SnGeSb<sub>4</sub>Se<sub>8</sub> [Cm, monoclinic], freestanding sheet, N = 2 layers | PBE+D3(BJ) (remark: doubtful) | work function Φ: 5.5 eV
rhombohedral molybdenum diboride, (11-20) facet, 9.1-Å-thick slab | PET-OMat-S (machine-learned potential) | surface energy per unit area: 3.0 J/m^2
YNbO<sub>4</sub> (yttrium niobate) [P2/c, monoclinic] | r2SCAN | shortest interatomic distance: 1.858 Å
Si3Ge3N8 [C2] | PET-OMat-S+D3(BJ) (machine-learned potential) | longitudinal acoustic velocity (polycrystalline average): 9.158 km/s | polycrystalline transverse sound velocity: 5.202 km/s | Θ<sub>D</sub> (elastic): 786.8 K
KLaRu<sub>2</sub>O<sub>6</sub> [Amm2, orthorhombic], Sb substituting for Ru (Sb<sub>Ru</sub>), 1 out of 6 | PBE (remark: doubtful) | net spin magnetic moment per cell: 0.008 μ_B | largest local spin magnetic moment μ<sub>spin</sub>: 0.010 μ_B
Zr<sub>2</sub>Ir [I4/mcm, tetragonal], Si substituting for Ir (Si<sub>Ir</sub>), 1 out of 8 | PET-OMAD-S (machine-learned potential) | substitution energy E<sub>sub</sub>: -0.2 eV
ZnTe (zinc telluride) [F-43m, cubic], (110) facet, 4.4-Å-thick slab | PBE | surface energy per unit area: 0.2 J/m^2; vs expt.: surface energy 0.56 J/m² ((110) face, fracture energy, fracture experiments)
Mg4Ti2SiGeO12 [R3] | RPBE (remark: doubtful: it includes the strain energy of another functional's geometry) | formation energy from the elements: -2.5 eV/atom
SnGe<sub>3</sub>Se<sub>4</sub> [P2<sub>1</sub>/m, monoclinic], freestanding sheet, N = 2 layers | HSE06 | E<sub>vac</sub> − E<sub>CBM</sub>: 3.6 eV
Zn<sub>4</sub>ZrP<sub>2</sub>As<sub>2</sub> [P4/mmm, tetragonal], Ge substituting for As (Ge<sub>As</sub>) (8-fold site), Ge doping level: 25% | PBE | a-axis lattice constant: 3.942 Å | c-axis lattice parameter: 11.58 Å | average distance from the dopant site to its 8 nearest neighbors: 2.623 Å | change in cell volume per atom: -0.711 %
PbGe [F-43m, cubic] | AM05 | V/N: 33 A^3/atom
PtTe [R-3m, rhombohedral], Sb substituting for Te (Sb<sub>Te</sub>), Sb doping level: 25% | optB88-vdW | density of states within about 0.4 eV of the Fermi energy: 0.492 states/eV per atom
HInO<sub>2</sub> [Pmn2<sub>1</sub>, orthorhombic], (100) facet, 5.0-Å-thick slab | SevenNet-l3i5 (machine-learned potential) | surface energy per unit area: 1.2 J/m^2
BaSc<sub>4</sub>Si<sub>3</sub> [P4/mmm, tetragonal] | rSCAN | density of states within about 0.4 eV of the Fermi energy: 0.661 states/eV per atom
K4ZnP2 [R-3m], (11-20) surface, 5.7 Å film | PBE | calculated direct band gap: 0.539 eV
TiNbO<sub>4</sub> [Imm2, orthorhombic], (100) facet, 7.8-Å-thick slab | PBEsol (remark: doubtful: the average over energy may be far from the value at the Fermi level itself, and can even change the other way) | density of states within about 0.2 eV of the Fermi energy: 0.581 states/eV per atom
AgCu<sub>4</sub>Al<sub>5</sub> [Cm, monoclinic], (010) facet, 8.2-Å-thick slab | PBEsol | average nearest-neighbor distance ⟨d<sub>NN</sub>⟩: 2.483 Å | vertical distance between the film's topmost and bottommost nuclei: 6.380 Å | shortest interatomic distance: 2.398 Å
W<sub>3</sub>Ge<sub>2</sub>Si<sub>4</sub> [C2/m, monoclinic] | PBE (remark: doubtful) | density of states within about 0.2 eV of the Fermi energy: 0.132 states/eV per atom
BaCuO2 [Cmcm], N substituting for O (6-fold site), 25% N | PBEsol | density of states within about 0.4 eV of the Fermi energy: 0.456 states/eV per atom
NbTiSiGe [Pmmm, orthorhombic], Ta substituting for Nb (Ta<sub>Nb</sub>) (site 1 of 2), Ta doping level: 25% | optB88-vdW | density of states within about 0.4 eV of the Fermi energy: 0.514 states/eV per atom
zinc-blende boron phosphide [F-43m, cubic] | PET-OMAD-S (machine-learned potential) | formation energy from the elements: -0.4 eV/atom; vs expt.: formation enthalpy -27.6 kcal/mol, or -0.598 eV/atom (cubic, 298 K)
HgZnS<sub>2</sub> [P3m1, trigonal], As substituting for S (As<sub>S</sub>) (site 1 of 6), 1 out of 18 | LDA (remark: doubtful: it includes the strain energy of another functional's geometry) | substitution energy E<sub>sub</sub>: 1.7 eV
zinc-blende FeN [F-43m], (110) surface, 10.3 Å film | RPBE (remark: doubtful: it includes the strain energy of another functional's geometry) | surface energy per unit area: 1.3 J/m^2
TiSi<sub>2</sub> (titanium disilicide), (001)-cut slab, around 7 Å in thickness | PBE | work function Φ: 4.4 eV